Calculated properties

Rh4Pt3 [Imm2] by r2SCAN → magnitude of the Rh spin magnetic moment with spin-orbit coupling 0.00 Bohr magnetons, magnitude of the Pt spin magnetic moment with spin-orbit coupling 0.00 Bohr magnetons
trifluoroiodomethane [Cmce, orthorhombic] by r2SCAN+rVV10 → hole effective mass along [100] 0.89 m_0, b-axis hole effective mass 3.2 m_0